First-principles data

compound; method; remark; result
a-Ba0.8Ti0.2O1.2 on a GaN substrate; r2SCAN with hybrid band edges; "a learned potential made the glass; this method failed a lab check: barrier for electrons"; conduction-band edge of Ba0.8Ti0.2O1.2 above that of GaN 1.279 eV
NiGe/4H-SiC(0001) stack; r2SCAN with HSE06 band edges; this method failed its lab check; "Ec − EF at the interface 1.59 eV; EF − Ev at the interface 1.54 eV"
cubic YZn(110)/tetragonal CaCrO4(101) interface; r2SCAN+rVV10 with HSE06 band edges; this method failed a lab check: a barrier's change between two metals on one substrate; "Ec − EF at the interface 0.20 eV; EF − Ev at the interface 3.36 eV"
amorphous Si0.6Zr0.4O2 on Si; r2SCAN with hybrid band edges; "a learned potential made the glass; this method failed its lab check"; "conduction-band edge of Si0.6Zr0.4O2 above that of Si 2.07 eV; valence-band edge of Si above that of Si0.6Zr0.4O2 4.562 eV"
ScSi on Si(110), with segregated Be; r2SCAN with HSE06 band edges; this method failed its lab check; "Ec − EF at the interface 0.48 eV; EF − Ev at the interface 0.64 eV"
LaH2 on InAlP2(001); r2SCAN with HSE06 band edges; this method failed its lab check; "Ec − EF at the interface 0.72 eV; EF − Ev at the interface 1.51 eV"
a-Al0.7Sc0.3O1.5 on a GaN substrate; r2SCAN with hybrid band edges; "a learned potential made the glass; this method failed a lab check: barrier for electrons"; conduction-band edge of Al0.7Sc0.3O1.5 above that of GaN 2.309 eV
orthorhombic MoGe2(100)/hexagonal InGaO3(0001) interface; r2SCAN+rVV10 with HSE06 band edges; this method failed a lab check: a barrier's change between two metals on one substrate; "Ec − EF at the interface -0.55 eV; EF − Ev at the interface 3.84 eV"
hexagonal Ti2InN(0001)/monoclinic BaBiO3(001) interface; r2SCAN+rVV10 with HSE06 band edges; this method failed a lab check: a barrier's change between two metals on one substrate; "Ec − EF at the interface 0.15 eV; EF − Ev at the interface 0.44 eV"
Ta2Si on Si(001), with segregated Sb; r2SCAN with HSE06 band edges; this method failed its lab check; "Ec − EF at the interface 0.32 eV; EF − Ev at the interface 0.79 eV"
CuZn(110)/Ta2O5(110) interface; r2SCAN+rVV10 with HSE06 band edges; -; Ec − EF at the interface 1.41 eV
a-Y0.7Ta0.3O1.54N0.17 on a GaN substrate; r2SCAN with hybrid band edges; "a learned potential made the glass; this method failed a lab check: barrier for electrons"; conduction-band edge of Y0.7Ta0.3O1.54N0.17 above that of GaN 1.386 eV
cubic Mo3Al2C(110)/cubic GaAs(110) interface; r2SCAN+rVV10 with HSE06 band edges; this method failed a lab check: a barrier's change between two metals on one substrate; "Ec − EF at the interface 0.60 eV; EF − Ev at the interface 0.70 eV"
Ti(0001)/ZnWO4(010) interface; r2SCAN+rVV10 with HSE06 band edges; -; Ec − EF at the interface 0.61 eV
tetragonal Sn(110)/rhombohedral TeO3(0001) interface; r2SCAN+rVV10 with HSE06 band edges; this method failed a lab check: a barrier's change between two metals on one substrate; "Ec − EF at the interface -0.30 eV; EF − Ev at the interface 3.45 eV"
cubic Ti2C(110)/cubic CaO(100) interface; r2SCAN+rVV10 with HSE06 band edges; this method failed a lab check: a barrier's change between two metals on one substrate; "Ec − EF at the interface 1.47 eV; EF − Ev at the interface 3.84 eV"